Computed values

[DFT (r2SCAN)] monoclinic hafnium oxide, Li dopant on a Hf site, net magnetization 1 μB (q = -2), 0 μB (q = -3) (remark: one charge is never the lowest (negative U); from an extrapolated curve; such values missed their lab check): relaxation energy (charge -2, from the geometry of charge -3) = 0.76 eV, Huang Rhys factor (charge -2, from the geometry of charge -3) = 21
[HISS] diamond-cubic Ge in Fd-3m, Co on Ge's site, net spin 2 μB at charge -1 and 3 μB at charge -2 (remark: this level is far from its measurements; such values missed their lab check): relaxation energy (charge -1, from the geometry of charge -2) = 0.05 eV, Huang Rhys factor (charge -1, from the geometry of charge -2) = 3.6, effective phonon energy (charge -1, along the -1/-2 configuration coordinate) = 13 meV, relaxation energy (charge -2, from the geometry of charge -1) = 0.07 eV, Huang Rhys factor (charge -2, from the geometry of charge -1) = 4.5, effective phonon energy (charge -2, along the -1/-2 configuration coordinate) = 15 meV
[DD-r2SCAN] quartz (silica) in P3221, no. 154, Ag interstitial, net magnetization 1 μB (q = +2), 0 μB (q = +1) (remark: such values missed their lab check): relaxation energy (charge +2, from the geometry of charge +1) = 1.31 eV, Huang Rhys factor (charge +2, from the geometry of charge +1) = 31, effective phonon energy (charge +2, along the +2/+1 configuration coordinate) = 35 meV, relaxation energy (charge +1, from the geometry of charge +2) = 1.33 eV, Huang Rhys factor (charge +1, from the geometry of charge +2) = 35, effective phonon energy (charge +1, along the +2/+1 configuration coordinate) = 31 meV
[HISS] zinc-blende SiGe in F-43m, N on Si's site, an ordered alloy, net spin 1 μB at charge 0 and 0 μB at charge -1, in a metastable form at charge -1 (remark: the same atoms are lower as another defect; such values missed their lab check): relaxation energy (charge 0, from the geometry of charge -1) = 0.04 eV, Huang Rhys factor (charge 0, from the geometry of charge -1) = 1.3, effective phonon energy (charge 0, along the 0/-1 configuration coordinate) = 28 meV, relaxation energy (charge -1, from the geometry of charge 0) = 0.04 eV, Huang Rhys factor (charge -1, from the geometry of charge 0) = 1.3, effective phonon energy (charge -1, along the 0/-1 configuration coordinate) = 28 meV
[DFT (r2SCAN)] 4H-SiC in P63mc, Re on Si's site, on the quasi-cubic site of Si, net spin 2 μB at charge +1 and 1 μB at charge 0 (remark: such values missed their lab check): relaxation energy (charge +1, from the geometry of charge 0) = 0.28 eV, Huang Rhys factor (charge +1, from the geometry of charge 0) = 7.2, effective phonon energy (charge +1, along the +1/0 configuration coordinate) = 29 meV, relaxation energy (charge 0, from the geometry of charge +1) = 0.24 eV, Huang Rhys factor (charge 0, from the geometry of charge +1) = 6.4, effective phonon energy (charge 0, along the +1/0 configuration coordinate) = 27 meV
[HISS] InGaZnO4 in P2/m, Rh on Ga's site, with its cations ordered, net spin 0 μB at charge +2 and 1 μB at charge +1 (remark: such values missed their lab check): relaxation energy (charge +2, from the geometry of charge +1) = 1.18 eV, Huang Rhys factor (charge +2, from the geometry of charge +1) = 31, effective phonon energy (charge +2, along the +2/+1 configuration coordinate) = 34 meV, relaxation energy (charge +1, from the geometry of charge +2) = 1.37 eV, Huang Rhys factor (charge +1, from the geometry of charge +2) = 34, effective phonon energy (charge +1, along the +2/+1 configuration coordinate) = 37 meV
[DFT (r2SCAN)] wurtzite gallium nitride, Sc–vacancy complex (Sc_Ga–V_Ga), net magnetization 1 μB (q = -2), 0 μB (q = -3) (remark: such values missed their lab check): relaxation energy (charge -2, from the geometry of charge -3) = 0.35 eV, Huang Rhys factor (charge -2, from the geometry of charge -3) = 7.9, effective phonon energy (charge -2, along the -2/-3 configuration coordinate) = 33 meV, relaxation energy (charge -3, from the geometry of charge -2) = 0.52 eV, Huang Rhys factor (charge -3, from the geometry of charge -2) = 11, effective phonon energy (charge -3, along the -2/-3 configuration coordinate) = 39 meV
[HISS] α-alumina, Os dopant on an Al site, net magnetization 1 μB (q = 0), 0 μB (q = -1) (remark: such values missed their lab check): relaxation energy (charge 0, from the geometry of charge -1) = 1.19 eV, Huang Rhys factor (charge 0, from the geometry of charge -1) = 15, effective phonon energy (charge 0, along the 0/-1 configuration coordinate) = 68 meV, relaxation energy (charge -1, from the geometry of charge 0) = 1.15 eV, Huang Rhys factor (charge -1, from the geometry of charge 0) = 15, effective phonon energy (charge -1, along the 0/-1 configuration coordinate) = 66 meV
[DD-r2SCAN] beta-silicon nitride in P63/m, no. 176, Ge dopant on a N site, at the N site with 3 Si neighbors (average distance 1.73 Å), spin moment 0 μB in the +1 charge state and 1 μB in the 0 charge state (remark: one charge is never the lowest (negative U); such values missed their lab check): relaxation energy (charge +1, from the geometry of charge 0) = 1.05 eV, Huang Rhys factor (charge +1, from the geometry of charge 0) = 28, effective phonon energy (charge +1, along the +1/0 configuration coordinate) = 33 meV, relaxation energy (charge 0, from the geometry of charge +1) = 1.51 eV, Huang Rhys factor (charge 0, from the geometry of charge +1) = 53, effective phonon energy (charge 0, along the +1/0 configuration coordinate) = 25 meV
[hybrid DFT (HSE06)] beta-gallium oxide in C2/m, no. 12, oxygen divacancy (V_O–V_O), on O bonded to 3 Ga at 1.87 Å on average and O bonded to 3 Ga at 1.87 Å on average, magnetization 1 μB per cell at charge +1 and 0 μB per cell at charge 0, not the lowest-energy form at charge +1 (remark: one charge is never the lowest (negative U); such values missed their lab check): relaxation energy (charge +1, from the geometry of charge 0) = 1.16 eV, Huang Rhys factor (charge +1, from the geometry of charge 0) = 38, effective phonon energy (charge +1, along the +1/0 configuration coordinate) = 25 meV, relaxation energy (charge 0, from the geometry of charge +1) = 1.40 eV, Huang Rhys factor (charge 0, from the geometry of charge +1) = 39, effective phonon energy (charge 0, along the +1/0 configuration coordinate) = 32 meV
[hybrid DFT (HSE06)] hafnium silicate (HfSiO4) in I41/amd, no. 141, Hf-site vacancy, net magnetization 1 μB (q = -3), 0 μB (q = -4) (remark: one charge is never the lowest (negative U); such values missed their lab check): relaxation energy (charge -3, from the geometry of charge -4) = 0.93 eV, Huang Rhys factor (charge -3, from the geometry of charge -4) = 21, effective phonon energy (charge -3, along the -3/-4 configuration coordinate) = 35 meV, relaxation energy (charge -4, from the geometry of charge -3) = 1.54 eV, Huang Rhys factor (charge -4, from the geometry of charge -3) = 32, effective phonon energy (charge -4, along the -3/-4 configuration coordinate) = 43 meV
[HISS] monoclinic zirconia in P21/c, no. 14, Re dopant on a Zr site, net magnetization 1 μB (q = +2), 2 μB (q = +1) (remark: such values missed their lab check): relaxation energy (charge +2, from the geometry of charge +1) = 1.05 eV, Huang Rhys factor (charge +2, from the geometry of charge +1) = 20, effective phonon energy (charge +2, along the +2/+1 configuration coordinate) = 45 meV, relaxation energy (charge +1, from the geometry of charge +2) = 1.12 eV, Huang Rhys factor (charge +1, from the geometry of charge +2) = 23, effective phonon energy (charge +1, along the +2/+1 configuration coordinate) = 43 meV